Formula	Case	Theory	Remark	Ground-state spin multiplicity
gaseous ReO2Cl⁻	anion of: chlorodioxorhenium	ωB97M-V//ωB97X-D3(BJ)	-	2
gaseous Fe(CO)4(PH3)⁺	cation of: tetracarbonyl(phosphine)iron	ωB97M-V//ωB97X-D3(BJ)	-	2
gaseous AuMe3(NCMe)	NCMe: acetonitrile	ωB97M-V//PBE0-D3(BJ)	-	1
gaseous Nb(SH)⁻	anion of: (sulfanyl)niobium	ωB97M-V//ωB97X-D3(BJ)	a ground state's spin is unsure	4
gaseous MoOCl2	-	ωB97M-V//ωB97X-D3(BJ)	-	3
gaseous [W(NMe2)5]2	-	ωB97M-V//PBE0-D3(BJ)	spin-contaminated; a ground state's spin is unsure	1
gaseous Si(OMe)⁻	anion of: methoxosilicon	ωB97M-V//ωB97X-D3(BJ)	-	3
gaseous Al(hfac)	name: (hexafluoroacetylacetonato)aluminium	ωB97M-V//ωB97X-D3(BJ)	-	1
gaseous Ru(cod)(CO)⁺	cation of: carbonyl(1,5-cyclooctadiene)ruthenium	ωB97M-V//ωB97X-D3(BJ)	-	2
gaseous CrS	name: chromium monosulfide	ωB97M-V//ωB97X-D3(BJ)	spin-contaminated	5
gaseous NiF2	name: nickel difluoride	ωB97M-V//ωB97X-D3(BJ)	-	3
gaseous NbS	name: niobium monosulfide	ωB97M-V//ωB97X-D3(BJ)	-	4
gaseous Nb(NtBu)⁺	cation of: (tert-butylimido)niobium	ωB97M-V//ωB97X-D3(BJ)	-	3
gaseous W(OSiH2OSiH2OH)Cl4	-	ωB97M-V//ωB97X-D3(BJ)	-	2
gaseous AlMe(OiPr)⁻	anion of: isopropoxo(methyl)aluminium	ωB97M-V//ωB97X-D3(BJ)	-	1
gaseous FeCpCl⁺	cation of: chloro(cyclopentadienyl)iron	ωB97M-V//ωB97X-D3(BJ)	a ground state's spin is unsure; spin-contaminated	4